compound & case & theory & work function φ [eV] \\
\hline
cobalt aluminide & (001)-cut slab, ~12 Å thick, indexed on the ordered crystal's axes & optB86b-vdW & 4.52 \\